PBEsol+DMFT gives W₅TiN₆ [P3m1] a largest long-lived d-shell local moment in the paramagnetic state of 0.016 μ_B, a largest instantaneous d-shell magnetic moment of 1.365 μ_B and a quasi-particle mass in units of the bare band mass of 1.006.
PBEsol+DMFT gives Fe₂AlGe [Pmmm] (P4/mmm-ordered, unlike-pair fraction 33%) a largest long-lived d-shell local moment in the paramagnetic state of 0.285 μ_B, a largest instantaneous d-shell magnetic moment of 1.650 μ_B and a quasi-particle mass in units of the bare band mass of 1.452.
PBEsol+DMFT gives CoIrSb₂O₈ [P1̄] a largest long-lived d-shell local moment in the paramagnetic state of 0.179 μ_B, a largest instantaneous d-shell magnetic moment of 1.269 μ_B and a quasi-particle mass in units of the bare band mass of 1.081.
PBEsol+DMFT predicts that ZrRuSi [Pnma] has a largest long-lived d-shell local moment in the paramagnetic state of 0.030 μ_B, a largest instantaneous d-shell magnetic moment of 1.465 μ_B and a quasi-particle mass in units of the bare band mass of 1.059.
PBEsol+DMFT gives VFeRhPt [Pmmm] (at 3 GPa) a largest long-lived d-shell local moment in the paramagnetic state of 1.159 μ_B, a largest instantaneous d-shell magnetic moment of 2.139 μ_B and a quasi-particle mass in units of the bare band mass of 2.026.
PBEsol+DMFT gives Co4PtNi4 [I4/mmm] (-2.4% uniaxial strain along [100]) a largest long-lived d-shell local moment in the paramagnetic state of 1.069 μ_B, a largest instantaneous d-shell magnetic moment of 1.697 μ_B and a quasi-particle mass in units of the bare band mass of 2.460.
PBEsol+DMFT gives CrRh₂Pb [I4/mmm] a largest long-lived d-shell local moment in the paramagnetic state of 3.730 μ_B and a largest instantaneous d-shell magnetic moment of 3.925 μ_B.
PBEsol+DMFT predicts that VPt₂Se₆ [P3̄m1] (at the lattice parameters of VPt₂S₆) has a largest long-lived d-shell local moment in the paramagnetic state of 1.076 μ_B, a largest instantaneous d-shell magnetic moment of 2.090 μ_B and a quasi-particle mass in units of the bare band mass of 1.766.
PBEsol+DMFT gives Li2ScMnSe4 [P2/m] a largest long-lived d-shell local moment in the paramagnetic state of 4.020 μ_B and a largest instantaneous d-shell magnetic moment of 4.133 μ_B.
PBEsol+DMFT predicts that Ba₄NiP [P2/m] has a largest long-lived d-shell local moment in the paramagnetic state of 0.020 μ_B, a largest instantaneous d-shell magnetic moment of 0.770 μ_B and a quasi-particle mass in units of the bare band mass of 1.006.
PBEsol+DMFT gives Ca₂CrO₄ [I4/mmm] a largest long-lived d-shell local moment in the paramagnetic state of 1.736 μ_B, a largest instantaneous d-shell magnetic moment of 2.277 μ_B and a quasi-particle mass in units of the bare band mass of 3.478.
PBEsol+DMFT predicts that Pd₂AgSb [P4/mmm] has a largest long-lived d-shell local moment in the paramagnetic state of 0.000 μ_B, a largest instantaneous d-shell magnetic moment of 0.642 μ_B and a quasi-particle mass in units of the bare band mass of 1.015.
PBEsol+DMFT gives CoNi₂Ga₃ [P4/mmm] a largest long-lived d-shell local moment in the paramagnetic state of 0.227 μ_B, a largest instantaneous d-shell magnetic moment of 1.385 μ_B and a quasi-particle mass in units of the bare band mass of 1.309.
PBEsol+DMFT gives ScV₂B₆ [P6₃/mmc] a largest long-lived d-shell local moment in the paramagnetic state of 0.192 μ_B, a largest instantaneous d-shell magnetic moment of 1.782 μ_B and a quasi-particle mass in units of the bare band mass of 1.179.
PBEsol+DMFT gives Hf₃Ti₃GeSi₂ [P6̄2m] a largest long-lived d-shell local moment in the paramagnetic state of 0.109 μ_B, a largest instantaneous d-shell magnetic moment of 1.627 μ_B and a quasi-particle mass in units of the bare band mass of 1.109.
PBEsol+DMFT gives MgCoIrSn [F-43m] a largest long-lived d-shell local moment in the paramagnetic state of 0.513 μ_B, a largest instantaneous d-shell magnetic moment of 1.423 μ_B and a quasi-particle mass in units of the bare band mass of 1.946.
PBEsol+DMFT gives cupric oxide [R3m] (biaxially strained by +1.6% in the (0001) plane) a largest long-lived d-shell local moment in the paramagnetic state of 0.939 μ_B and a largest instantaneous d-shell magnetic moment of 0.974 μ_B.
PBEsol+DMFT gives nickel germanate [Fd3̄m] (uniaxial [110] strain of -3%) a largest long-lived d-shell local moment in the paramagnetic state of 1.872 μ_B and a largest instantaneous d-shell magnetic moment of 1.907 μ_B.
PBEsol+DMFT gives Rh₇Ge [Pmm2] a largest long-lived d-shell local moment in the paramagnetic state of 0.165 μ_B, a largest instantaneous d-shell magnetic moment of 1.319 μ_B and a quasi-particle mass in units of the bare band mass of 1.226.
PBEsol+DMFT predicts that PdNi₂ [P3̄m1] (biaxially strained by +1.5% in the (0001) plane) has a largest long-lived d-shell local moment in the paramagnetic state of 0.529 μ_B, a largest instantaneous d-shell magnetic moment of 1.054 μ_B and a quasi-particle mass in units of the bare band mass of 2.981.
PBEsol+DMFT predicts that Sr₂RuMnO₆ [P4/mcc] has a largest long-lived d-shell local moment in the paramagnetic state of 2.938 μ_B and a largest instantaneous d-shell magnetic moment of 3.141 μ_B.
PBEsol+DMFT gives MoMnAs [P4/nmm] a largest long-lived d-shell local moment in the paramagnetic state of 0.259 μ_B, a largest instantaneous d-shell magnetic moment of 1.978 μ_B and a quasi-particle mass in units of the bare band mass of 1.286.
PBEsol+DMFT gives TiPt₃Se₆Te₂ [P3m1] (at the lattice parameters of HfPt₃Se₆Te₂) a largest long-lived d-shell local moment in the paramagnetic state of 0.229 μ_B, a largest instantaneous d-shell magnetic moment of 1.463 μ_B and a quasi-particle mass in units of the bare band mass of 1.175.
PBEsol+DMFT gives V3O4Se2 [P3m1] a largest long-lived d-shell local moment in the paramagnetic state of 0.571 μ_B, a largest instantaneous d-shell magnetic moment of 1.909 μ_B and a quasi-particle mass in units of the bare band mass of 1.750.